Simulation summary

formula; symmetry; case; method; density of states within about 0.4 eV of the Fermi level [states/eV per atom]
trigonal TiTa5Al2C4; P-3m1; -; HSE06; 0.189
tetragonal BaSr4Zn; P4/mmm; Al substitutional on Zn (AlZn), 1 in 4; PBEsol; 1.224
B2 RhAl; Pm-3m; Sb substitutional on Al (SbAl), 1 in 16; HSE06; 0.348
orthorhombic ordered Ni2Ge0.75Si0.25; Imm2; -; HSE06; 0.383
hexagonal La5Sn3I; P63/mcm; Te substitutional on I (TeI), 1 in 4; HSE06; 0.668
Sn6As2Se3S; P-1; neutral As vacancy, 36-atom cell; r²SCAN; 0.282
W3P; I-42m; -; TM; 0.599
rhombohedral Ca2PtAl3; R-3m; -; LAK; 0.420